DFT results

Crystal, Space group, Case, Theory, Remark, Result
ZnSn3O4, P4mm, -, rev-vdW-DF2, -, harmonic average of the effective mass of holes over crystal directions 1.236 m0
CS2, "R-3c, #167", -, r2SCAN+rVV10, -, harmonic average of the effective mass of holes over crystal directions 2.422 m0
Sb2Se2Te, "R-3m, #166", "+2% [0001] uniaxial strain, lateral dimensions fixed", rVV10, doubtful: the gap is so narrow that the bands may be inverted, harmonic average of the effective mass of holes over crystal directions 0.157 m0
ordered Cd0.75Zn0.25Se, "R3m, #160", -, DFT-LDA, -, harmonic average of the effective mass of holes over crystal directions 0.161 m0; G_H 15.27 GPa; modulus of elasticity (Hill average) 42.56 GPa; elastic constant C11 91.10 GPa; elastic constant C12 53.98 GPa